Simulation summary

trigonal ordered In0.5Ga0.5N (P3m1), neutral gallium self-interstitial, 48-atom host supercell
functional: PBE+D3(BJ)
remark: doubtful: the moment doesn't fit the electron count, so bands are partly filled on this k-mesh
total magnetization of the cell: 0.875 Bohr magnetons
maximum local spin moment: 0.224 Bohr magnetons

monoclinic YScN2(010) surface (C2/m), 6.6 Å thick film
functional: DFT (PBEsol)
γ_surf: 2.3 J/m2

trigonal TaMoCN (P3m1), neutral tantalum vacancy defect, 36-atom host supercell
functional: DFT (PBE)
density of states N(E) averaged over approximately E_F ± 0.4 eV: 0.372 states/eV per atom

monoclinic InVC2 (Cm), ε_biaxial = +1.5%, strain plane (11-20) in the ordered-cell basis
functional: DFT (PBEsol)
lattice parameter a: 5.984 angstrom
lattice parameter b: 3.358 angstrom
c-axis lattice parameter: 5.863 angstrom

alpha-quartz BeF2 (P3121), (0001) surface, 7.0 Å film
functional: HSE06@PBE
calculated E_g^dir: 9.463 eV

monoclinic PdNi3Ge2Si2 (Pm), neutral palladium vacancy defect, 32-atom cell, μ_i = μ_i(pure element)
functional: rev-vdW-DF2
remark: doubtful: it includes the strain energy of another functional's geometry
energy of formation: 1.4 eV

tetragonal NaMgAs(101) surface (P4/nmm), 11.2 Å thick film
functional: DFT (PBEsol)
EA: 4.3 eV

alpha-quartz GeO2(0001) surface, 5.6 Å thick film
functional: DFT (PBE)
ionisation energy: 7.9 eV

tetragonal Ca2ZrRuO6 (I4/m)
functional: WC
net magnetic moment μ: 0.2 μB per atom

trigonal NbWCN(11-20) surface (P3m1), 4.4 Å thick film
functional: DFT-LDA
density of states N(E) averaged over approximately E_F ± 0.2 eV: 0.803 states/eV per atom

monoclinic NbW2Si6 (C2/m)
functional: DFT (PBEsol)
density of states N(E) averaged over approximately E_F ± 0.2 eV: 0.278 states/eV per atom

trigonal ZrSSe (P3m1), 2D sheet, 1L nanosheet
functional: PBE+D3(BJ)
EA: 5.1 eV